Simulation summary

Formula, Symmetry, Case, Functional, Result
SnZrSe4, -, "nanosheet, +1.2% in-plane uniaxial strain perpendicular to the shortest lattice vector", DFT (PBEsol), density of states N(E) averaged over approximately EF ± 0.2 eV 0.196 states/eV per atom; strain energy Es 0.835 meV/atom; uniaxial stress (tension positive) 0.601 N/m
PbSbS2Br, C2/m, -, DFT (PBE), conduction-band effective mass 0.32 m_e